HSE06 on r2SCAN geometries predicts that an O atom (bonded to 1 Ga and 2 Zn; 2.75 Å from the defect) at interstitial H (charge +1; as a hydroxyl; nearest metals Zn at 2.6 Å, Ga at 2.6 Å, Zn at 2.7 Å, In at 2.8 Å and In at 3.2 Å) in InGaZnO4 quenched into the amorphous state at 3 K ps⁻¹ (remark: such values missed their lab check; a learned potential made the glass; includes a lasting rearrangement of the glass) has an oxygen-17 quadrupolar coupling C_Q of 5.35 MHz.